Ta5Ga2N [I4/mmm], (118) surface / DFT (r2SCAN) / surface energy: 2.02 J/m2